{"compound": "monoclinic As1 C1 La4", "space_group": "No. 15", "method": "r²SCAN", "E_F-referenced center of mass of the occupied As 4s partial DOS [eV]": -10.57, "As 4p electron count per atom (filled states)": 3.8, "E_F-referenced center of mass of the occupied As 4p partial DOS [eV]": -2.71}
{"compound": "tetragonal Au1 Fe1 Zn1", "space_group": "No. 129", "method": "r²SCAN", "partial DOS of Fe 3d states at E_F per eV and Fe atom": 0.53, "partial DOS of Au 5d states at E_F per eV and Au atom": 0.066, "partial DOS of Zn 3d states at E_F per eV and Zn atom": 0.009}
{"compound": "orthorhombic Ge1 La2 Ni2", "space_group": "No. 71", "method": "r²SCAN", "g(E_F) [per eV per atom]": 0.35}
{"compound": "monoclinic Ag2 Ca1 Cl8 Np1", "space_group": "No. 10", "method": "r2SCAN+rVV10", "formation energy [eV atom⁻¹]": -1.81}